| compound | symmetry | case | functional | remark | result |
|---|---|---|---|---|---|
| MnPd5Si | P4/mmm, #123 | V(Pd)⁰ defect (11-fold site), 28 atoms/cell | PBEsol+DMFT | - | largest persistent d-electron local moment in the paramagnet 4.198 μ_B; maximum equal-time d-shell moment 4.268 μ_B |
| TiS2 | I4_1/amd, #141 | Pd(Ti) defect, 1 out of 8 | PBEsol+DMFT | - | largest persistent d-electron local moment in the paramagnet 0.051 μ_B; maximum equal-time d-shell moment 1.401 μ_B |
| AgNiSO4F | P-1, #2 | V(F)⁰ defect, 32 atoms/cell | PBEsol+DMFT | - | largest persistent d-electron local moment in the paramagnet 1.909 μ_B; maximum equal-time d-shell moment 1.934 μ_B |
| rock-salt CrN | Fm-3m | Ge substituting for Cr, 1 in 16 | PBEsol+DMFT | not the ground state | largest persistent d-electron local moment in the paramagnet 2.838 μ_B; maximum equal-time d-shell moment 3.057 μ_B |
| V3PdCu | I4mm, #107 | - | PBEsol+DMFT | - | largest persistent d-electron local moment in the paramagnet 0.326 μ_B; maximum equal-time d-shell moment 1.960 μ_B; ratio of the quasiparticle effective mass to the band mass 1.278 |
| Ga4Al3N7 | Cm, #8 | Mn(Al) defect (site 2 of 3), doped with 16.7% manganese | PBEsol+DMFT | - | largest persistent d-electron local moment in the paramagnet 3.816 μ_B; maximum equal-time d-shell moment 3.926 μ_B |
| Ti2Cu3Al | P6_3/mmc, #194 | V(Al)⁰ defect, 36 atoms/cell | PBEsol+DMFT | - | largest persistent d-electron local moment in the paramagnet 0.763 μ_B; maximum equal-time d-shell moment 1.785 μ_B |
| Ti10FeSb5 | C2, #5 | - | PBEsol+DMFT | - | largest persistent d-electron local moment in the paramagnet 0.894 μ_B; maximum equal-time d-shell moment 2.009 μ_B |
| MnCO3(010) slab | P2/c, #13 | film 14.3 angstroms in thickness | PBEsol+DMFT | not the ground state | largest persistent d-electron local moment in the paramagnet 4.875 μ_B; maximum equal-time d-shell moment 4.888 μ_B |
| Ba6Ni5O15 | R32, #155 | Pt(Ni) defect (site 2 of 3), 1 out of 5 | PBEsol+DMFT | - | largest persistent d-electron local moment in the paramagnet 1.914 μ_B; maximum equal-time d-shell moment 1.943 μ_B |
| TaNi4Cu | F-43m | neutral Cu vacancy, 24-atom cell | PBEsol+DMFT | - | largest persistent d-electron local moment in the paramagnet 0.077 μ_B; maximum equal-time d-shell moment 1.026 μ_B |
| Ti2GaGe3 | - | thin (010)-oriented layer, film thickness ~11 Å, plane indexed on the ordered lattice | PBEsol+DMFT | - | largest persistent d-electron local moment in the paramagnet 0.419 μ_B; maximum equal-time d-shell moment 1.707 μ_B; ratio of the quasiparticle effective mass to the band mass 1.197 |